Calculated properties

WV2Ge2Si4 (#21)
functional: HSE06
remark: doubtful: it includes the strain energy of another functional's geometry
E_f: -0.3 eV/atom

C40 chromium disilicide, (0001)-plane biaxial strain: -1.5%
functional: r2SCAN
unit cell dimension a: 4.300 Å
c-axis lattice parameter: 6.362 Å
crystal density: 5.290 g cm⁻³
mean nearest-neighbour (NN) spacing: 2.456 Å
distance from chromium to the closest atom in its first coordination shell: 2.458 Å
longest Cr bond length in the first coordination shell: 2.487 Å
lab value: unstrained CrSi2 (C40 type, P6222): a = 4.431 Å (298 K); unstrained CrSi2 (C40, P6222): density = 4910 kg/m³